Calculated properties

TiNi2Al (space group Fm-3m)
functional: GGA-PBE
lowest optical phonon at the zone centre (negative if imaginary): 116.0 cm⁻¹

AuSb2 (space group No. 205)
functional: MACE-MPA-0 (machine-learned potential)
lowest optical phonon at the zone centre (negative if imaginary): 41.90 cm⁻¹

2H-SiC (space group P63mc), +1.5% biaxial strain in the (0001) plane, other dimensions held
functional: GGA-PBE
lowest optical phonon at the zone centre (negative if imaginary): 255.9 cm⁻¹

ordered AlAs0.5Sb0.5 (space group No. 160), +2% biaxial strain in the (11-20) plane
functional: CHGNet 0.3.0 (machine-learned potential)
lowest optical phonon at the zone centre (negative if imaginary): 53.35 cm⁻¹

Ga3AsSb2 (space group No. 44), -0.8% uniaxial strain along [100]
functional: GGA-PBE
lowest optical phonon at the zone centre (negative if imaginary): 54.58 cm⁻¹

KLuAg8Sb4 (space group No. 12)
functional: PET-OMAD-S (machine-learned potential)
lowest optical phonon at the zone centre (negative if imaginary): 35.78 cm⁻¹

FeSbAs (space group No. 31), -1% biaxial strain in the (001) plane
functional: PET-OMAD-S (machine-learned potential)
lowest optical phonon at the zone centre (negative if imaginary): 95.87 cm⁻¹

ordered W0.75Mo0.25O3 (space group No. 75), +1.5% biaxial strain in the (001) plane
functional: MACE-MPA-0 (machine-learned potential)
lowest optical phonon at the zone centre (negative if imaginary): -173.2 cm⁻¹

TaW3 (space group No. 10)
functional: GGA-PBE
lowest optical phonon at the zone centre (negative if imaginary): 143.0 cm⁻¹

MoS2, isolated sheet, +1.6% uniaxial strain in its plane, at right angles to a shortest lattice vector
functional: REBO (force field)
lowest optical phonon at the zone centre (negative if imaginary): 281.7 cm⁻¹

ordered ZnSe0.5Te0.5 (space group No. 160)
functional: LDA
lowest optical phonon at the zone centre (negative if imaginary): 43.28 cm⁻¹

MgZn2O3 (space group No. 156), -2% biaxial strain in the (0001) plane
functional: CHGNet 0.3.0 (machine-learned potential)
lowest optical phonon at the zone centre (negative if imaginary): 46.98 cm⁻¹